When the dissociation step *CHC(C)CH → *CHCC + *CH on the (111) facet of Mo is calculated with RPBE//rev-vdW-DF2 (remark: the barrier may be too low, as DFT didn't follow the whole path), the E_a from the adsorbed reactant is 0.78 eV.